Si(100)-(2×1) passivated with one H per dimer atom (two per dimer), etch step H2O2(g) → H2O (near the surface, with no covalent bond to it) + O (on its neighbour Si and the site's own Si), with the surface's Si-Si (the named bond) parted (the first reaction of H2O2 near the Si-Si back bond of (*Si)SiF3; once the site has reacted with 2 HF), cell area 1.18 nm² by HSE06-D3(BJ)//r2SCAN+rVV10 with a ωB97M-V cluster correction (remark: not checked against measurements) -> energy of adsorption before the reaction step (negative if bound) -0.31 eV, reaction energy relative to the separated reactants -5.77 eV